first transition state in the aqueous cleavage of the Si-Ge bond of SiH2(GeH3)-GeH3 (a cluster model of SiGe) by HF with acetic acid, 3 further explicit waters, etchant at 1 mol/L, its parts already together, associative path; at this point: Si-F forms and 2 H transfers by ωB97M-V/SMD//B3LYP-D4 → Si-Ge Wiberg bond order (bond to the leaving group) 0.83, IAO partial charge of the central Si 0.52 e, charge of the departing Ge atom in the intrinsic atomic orbital basis 0.07 e, forming-bond Si–F Wiberg index 0.22